| Formula | Symmetry | Functional | Spin splitting of the valence band [meV] | SOC-induced conduction-band spin splitting [meV] | Conduction band spin splitting parameter αc [eV Å] |
|---|---|---|---|---|---|
| Na2PbV2O7 | R32 | r²SCAN + spin-orbit coupling | 0.00 | 80 | 0.36 |